Simulation summary

* gaseous LaCl3⁺, doublet, cation of: lanthanum trichloride: ωB97X-D3(BJ) smallest lanthanum–chlorine internuclear separation (central atom to ligand) 2.493 Å, largest La–Cl separation between centre and ligand 2.663 Å, smallest angle subtended at lanthanum by two bonded chlorine atoms 59 degrees, maximum Cl–La–Cl valence angle 110 degrees